Calculated properties

compound  symmetry  system  method  refractive index at 589 nm including excitonic effects  lab value
Ga3AlN4  I-42m, no. 121  -1.5% [001] uniaxial strain  HSE06+BSE  2.348  -
SiGeN2O  P1, no. 1  -  HSE06+BSE  2.014  -
Rb2Li2ThO4  C2/m, no. 12  (010) plane strained biaxially by +1.5%  HSE06+BSE  1.911  -
Cs3RbBr4  Cmmm  -  HSE06+BSE  1.780  -
GaN  -  -  HSE06+BSE  2.438  refractive index = 2.4 (hexagonal)
Ca2MgS3  Immm, no. 71  -  G0W0+BSE  2.263  -
rock-salt AlN  -  (111) in-plane biaxial strain of -1.5%, no out-of-plane cell relaxation  HSE06+BSE  2.352  unstrained AlN (phase not stated): refractive index = 2.2 (single crystal, approximate, nearly constant over 400-600 nm)
tetragonal HfO2  -  (110) plane strained biaxially by +1.5%  HSE06+BSE  2.254  unstrained HfO2 (phase not stated): refractive index = 2.08 (at 480 nm)